Simulation summary

1. SrV2O6 (strontium metavanadate) (C2/m, monoclinic): r2SCAN meta-GGA minimum interatomic distance 1.656 angstrom
2. Sc10Sb3Te3 (P-62m, hexagonal): r2SCAN meta-GGA lattice constant a 8.486 angstrom, lattice constant c 5.844 angstrom
3. Hf6Al2N(111) (Fm-3m, cubic), 10.0 Å film: r2SCAN meta-GGA average DOS within approximately ±0.2 eV of the Fermi level 0.973 states/eV per atom
4. BaZnInGa2 (Imm2): PET-OMAD-S (machine-learned potential) frequency of the lowest Γ-point optical mode (negative values denote imaginary frequencies) 62.01 1/cm
5. Ca2Mg5Y (I4/mmm), neutral H interstitial, 32-atom cell: HSE06 hybrid DFT average DOS within approximately ±0.4 eV of the Fermi level 0.529 states/eV per atom
6. Pb4SnSe2Te3 (Cm), (010) surface, 8.9 Å film: HSE06 hybrid DFT calculated energy band gap 1.4 eV
7. ordered AlP0.2As0.8 (Imm2, orthorhombic): WC (remark: doubtful) average electron effective mass 0.32 mₑ
8. ScAl2 (P63/mmc), (10-10) surface, 13.8 Å film: r2SCAN meta-GGA mean distance to the closest neighbouring atom 2.771 angstrom, film thickness (nucleus to nucleus) 12.67 angstrom, minimum interatomic distance 2.497 angstrom
9. Ge3Bi2S6 (Cm): HSEsol average DOS within approximately ±0.4 eV of the Fermi level 0.146 states/eV per atom
10. Ba2NiF6 (P-3m1), (10-10) surface, 9.9 Å film: HSE12s ionization potential 7.0 eV
11. Hf3Zr2S4Se6, sheet: HISS electron affinity χ 4.9 eV
12. TaN (tantalum nitride) (P-62m, hexagonal), nickel dopant on a tantalum site (Ni_Ta) (6-fold site), 1 in 18: r²SCAN+rVV10 average DOS within approximately ±0.4 eV of the Fermi level 0.155 states/eV per atom, spin polarisation of the electronic states near the Fermi level 6.46 %, M_tot per cell 1.161 Bohr magnetons, max. atomic spin moment ms 1.023 Bohr magnetons